Simulation summary

According to HISS, a Si vacancy near the interface of SiO2 on Si0.75Ge0.25(110) strained to Si (2.9 Å into the Si0.75Ge0.25 from interface 1) (remark: one site in one model; a metastable level in HSE06; the carrier is trapped on other atoms nearby; the same calculation in HSE06 missed its lab check) has an ε(-1/-2) − E$_{VBM}$, Si$_{0.75}$Ge$_{0.25}$ of 1.11 eV.
According to HISS, a Si vacancy with added H near the interface of pseudomorphic Si0.75Ge0.25 on Si(001) (in the Si$_{0.75}$Ge$_{0.25}$, 3.4 Å away from interface 1) (remark: one site in one model; one charge is only metastable; the same calculation in HSE06 missed its lab check) has an ε(-1/-2) − E$_{VBM}$, Si$_{0.75}$Ge$_{0.25}$ of 1.38 eV.
According to TASK, a near-interfacial Ge_i defect in a heterostructure of HfO$_2$/SiO$_2$ on Si$_{0.75}$Ge$_{0.25}$(001) epitaxially strained to Si (7.0 Å into the Si0.75Ge0.25 from interface 4, the lower (001) face of Si0.75Ge0.25 against SiO2, bonded to 2 Ge + 4 Si at charge +2, bonded to 3 Si at charge -2) (remark: one site in one model; one charge is only metastable; the same calculation in HSE06 missed its lab check) has an ε(+1/0) − E$_{VBM}$, Si$_{0.75}$Ge$_{0.25}$ of -0.12 eV.